Calculated properties

Task: estimate the PBEsol result for FeCoPd (P3m1).
Answer: magnetic moment per atom 1.55 μB per atom

Q: What does AM05 give for Sr2ScReO6 (Fm-3m) (remark: doubtful)?
A: The magnetic moment per atom is 0.00 μB per atom.

Q: What does LDA+U give for a two-dimensional (2D) nanosheet of Cr2Se2Te?
A: The magnetic moment per atom is 1.25 μB per atom.

Q: What does PBE give for TiGaAl2Sb4 (P-4m2)?
A: The magnetic moment per atom is 0.12 μB per atom.

Q: What does LDA give for ThCr2Si2-type SrCo2P2 (I4/mmm)?
A: The magnetic moment per atom is 0.14 μB per atom.

Q: What does vdW-DF-cx give for a two-dimensional (2D) nanosheet of MnBi2Te4 (2L, parallel, top-layer Te over bottom-layer Bi)?
A: The magnetic moment per atom is 0.71 μB per atom.

Task: estimate the PBEsol result for CoRh (P4/mmm) (1 + 1 superlattice).
Answer: magnetic moment per atom 1.15 μB per atom

Task: estimate the LDA result for MoVS2Se2 (P3m1).
Answer: magnetic moment per atom 0.07 μB per atom

Task: estimate the LDA result for ZnMnSe2 (P3m1).
Answer: magnetic moment per atom 1.25 μB per atom

Task: estimate the AM05 result for MnNiSTe (P3m1).
Answer: magnetic moment per atom 0.79 μB per atom

Task: estimate the PBEsol result for MnFeC2O6 (R-3) ((1,1) superlattice) (remark: not the ground state).
Answer: magnetic moment per atom 0.90 μB per atom

Task: estimate the LDA result for TiReS2Se2 (P3m1).
Answer: magnetic moment per atom 0.00 μB per atom

Task: estimate the LDA (VWN) result for Eu2STe (P4/mmm).
Answer: magnetic moment per atom 3.48 μB per atom

Task: estimate the LDA result for Mn2Fe2Pt2CoNi (Pm) ((1,1) superlattice).
Answer: magnetic moment per atom 1.67 μB per atom

Q: What does PBEsol give for MnFe3Ni3Co (Pmm2) ((2,2) superlattice)?
A: The magnetic moment per atom is 1.70 μB per atom.

Q: What does r2SCAN give for MnCoAs (F-43m) (remark: doubtful)?
A: The magnetic moment per atom is 1.00 μB per atom.